Computed values

formula & space group & case & lab value & functional & remark & result \\
\hline
LaLu2NO2 & P-3m1 & - & - & r2SCAN+SOC & - & density of states N(E) averaged over approximately E$_F$ ± 0.2 eV 0.128 states/eV per atom \\
ordered Mo$_{0.5}$W$_{0.5}$Se$_{1.75}$S$_{0.25}$ & Cm & -1.5% strain applied along the [001] axis & - & r2SCAN+D3(BJ) & - & volume per atom 20.0 Å³/atom \\
LaRu$_2$P$_2$ & I4/mmm & - & - & HSE06 & - & density of states N(E) averaged over approximately E$_F$ ± 0.2 eV 0.371 states/eV per atom \\
CrB & Cmcm & +0.75% shear strain between [001] and [010] & - & CHGNet 0.3.0 (machine-learned potential) & without LO-TO splitting & highest phonon wavenumber at q = 0 (without LO–TO splitting) 519 cm⁻¹ \\
ordered Si$_{1.5}$Ge$_{1.5}$N$_4$ & Cc & - & - & GAM & doubtful: it includes the strain energy of another functional's geometry & enthalpy of formation -0.38 eV/atom \\
Rh$_2$CuSi & P4/mmm & - & - & r2SCAN & - & ρλ perpendicular to the c-axis 11.15 10⁻¹⁶ Ω m²; ρλ along the c-axis 14.80 10⁻¹⁶ Ω m² \\
ordered LiIn$_{0.5}$Ga$_{0.5}$Se$_{0.5}$Te$_{1.5}$ & P1 & at a pressure of 6 GPa & - & PET-OMat-S (machine-learned potential) & without LO-TO splitting & highest phonon wavenumber at q = 0 (without LO–TO splitting) 364 cm⁻¹ \\
Ra$_4$SbP$_3$H$_4$ & R3m & - & - & r2SCAN & - & directional harmonic mean hole mass ⟨1/m$_h$*⟩⁻¹ 0.331 m_0 \\
NiZn$_2$Si & I$\bar{4}$m2 & constrained to the NiCu$_2$Si lattice & - & PBEsol & - & magnetic moment per atom 0.00 μB/atom \\
Ca$_2$N$_2$S & C2/c & - & - & SevenNet-l3i5 (machine-learned potential) & - & shear modulus (VRH average) 25.82 GPa; E$_{Hill}$ 67.98 GPa; Poisson's ratio ν$_H$ in the Hill approximation 0.317; longitudinal sound velocity v$_l$ (polycrystalline) 6.024 km s⁻¹; polycrystalline shear wave velocity 3.121 km s⁻¹; θ$_D$^el 400.1 K \\
stannite Cu2ZnSiTe4 & I-42m & +1.5% uniaxial strain along [110], other dimensions held & unstrained Cu2ZnSiTe4 (tetragonal, I-42m): band gap 1.47 eV & LDA & doubtful: the gap is so narrow that the bands may be crossed or inverted & calculated E$_g$^dir 0.031 eV \\
Co2TbB2 & I4/mmm, no. 139 & - & - & HSE06 & not the ground state & density of states N(E) averaged over approximately E$_F$ ± 0.2 eV 0.211 states/eV per atom; spin polarization ratio near the Fermi energy 11.93 %; highest spin magnetic moment among all atomic sites 6.058 μB \\
BiInO3 & Cm & - & - & PBEsol & - & calculated E$_g$^dir 2.770 eV \\
ordered Mg$_{0.25}$Hg$_{0.75}$Se$_{0.75}$Te$_{0.25}$ & P3m1 & - & - & MACE-MPA-0 (machine-learned potential) & - & volume per atom 31.5 Å³/atom \\
TiNi$_4$Cu & F$\bar{4}$3m & constrained to the ScNi$_4$Cu lattice & - & HISS & - & calculated band gap E$_g$ 0.00 eV \\
Mo$_3$RhAl$_4$ & Cmmm & constrained to the Ru$_3$RhAl$_4$ lattice & - & HISS & - & calculated band gap E$_g$ 0.00 eV \\
SnB$_2$O$_3$Cl$_2$ & P31m & - & - & HSE06 & - & effective mass of electrons 0.70 m_0 \\
TaTi$_2$MoP$_4$ & Pmm2 & - & - & PET-OMat-S (machine-learned potential) & - & enthalpy of formation -0.92 eV/atom \\
AsSeCl & P21/m & - & - & r2SCAN+D3(BJ) & - & directional harmonic mean hole mass ⟨1/m$_h$*⟩⁻¹ 1.147 m_0 \\
Al$_2$InP$_3$ & P6$_3$22 & - & - & r2SCAN & - & volume per atom 17.8 Å³/atom \\
Al$_5$Sn & Cmmm & - & - & SG4 & without LO-TO splitting & highest phonon wavenumber at q = 0 (without LO–TO splitting) 294 cm⁻¹ \\
Nb$_2$Si$_3$C$_5$ & P3m1 & - & - & PBEsol & - & volume per atom 11.8 Å³/atom \\
ordered Sr$_{0.5}$Ca$_{0.5}$S & R$\bar{3}$m & - & - & AM05 & - & effective mass of electrons 0.40 m_0 \\
NaMg$_4$Sb$_3$ & R$\bar{3}$m & - & - & AK13 & - & effective mass of electrons 0.38 m_0 \\
GaGe & Cmc21 & - & - & r2SCAN & - & volume per atom 21.3 Å³/atom \\
Ta$_2$RhCo & P4/mmm & - & - & HSE06 & - & lowest optical-branch frequency at the BZ center (negative for an imaginary mode) 104.5 cm⁻¹ \\
Ga$_4$AsBi$_3$ & I$\bar{4}$2m & - & - & LDA & - & calculated band gap E$_g$ 0.00 eV \\
CsTlHfF$_6$ & P312 & - & - & PBEsol & - & calculated E$_g$^dir 5.344 eV \\
SnCl$_3$Br & Pmn2$_1$ & at a pressure of 4.5 GPa & - & rVV10 & without LO-TO splitting & highest phonon wavenumber at q = 0 (without LO–TO splitting) 375 cm⁻¹ \\
beta-PtI2 & P21/c & - & - & HSE06 & - & calculated band gap E$_g$ 2.15 eV \\
ScInS$_2$ & R$\bar{3}$m & -1.5% (0001) biaxial strain, out-of-plane dimension fixed & - & HSE06 & - & mean NN distance 2.715 Å; shortest S–X distance (X in the first shell) 2.577 Å; distance from S to its farthest first-shell neighbor 2.577 Å \\
La$_2$SnTe & R$\bar{3}$m & - & - & r2SCAN & - & density of states N(E) averaged over approximately E$_F$ ± 0.2 eV 0.225 states/eV per atom; average Fermi velocity 3.554 10⁵ m/s \\